Compound  Case  Theory  Remark  Incorporation energy E_inc (free-gas reference, negative means bound) [eV]
amorphous SiOCN with 11% H (modelled as Si40O40N18C10H14)  one HF molecule, at one cell's lowest site, centred 1.73 Å from the nearest atom of the undisturbed glass, closest contact H to N 1.68 Å  rev-vdW-DF2 on r2SCAN+rVV10 geometries  not checked against measurements; the glass is a bond-switching model; for the intact gas, which may also react with the glass  -0.58